Simulation summary

AlNi3(100) surface (space group Pmmn), 6.1 Å thick film / HSE06 (remark: doubtful: it includes the strain energy of another functional's geometry) / surface formation energy: 1.99 J/m²
TiSc4N4(100) surface (space group I4/m), 3.5 Å thick film / HISS (remark: doubtful) / theoretical min. direct gap: 0.776 eV
LaRhNiP2 (space group Cmme), Al substituting for Ni, 1 in 6 / r2SCAN / DOS within ~0.4 eV of E_F: 0.578 states/eV per atom
Au4VSc(101) surface (space group P4/mmm), 12.8 Å thick film / r2SCAN / DOS within ~0.2 eV of E_F: 0.483 states/eV per atom / DOS spin polarization near E_F: 15.21 % / largest atomic spin magnetic moment: 2.486 μB
MoYRa2O6(110) surface (space group Fm-3m), 11.9 Å thick film / PBEsol / work function φ: 2.95 eV
AlGa3Sc2N6(010) surface (space group Cmmm), 12.8 Å thick film / r2SCAN+rVV10 / theoretical min. direct gap: 0.837 eV
MoGeSi(110) surface (space group P4/mmm), 9.2 Å thick film / PBEsol / work function φ: 4.33 eV
InCu4Au4(100) surface (space group I4/m), 12.1 Å thick film / PBEsol (remark: doubtful) / DOS within ~0.2 eV of E_F: 0.361 states/eV per atom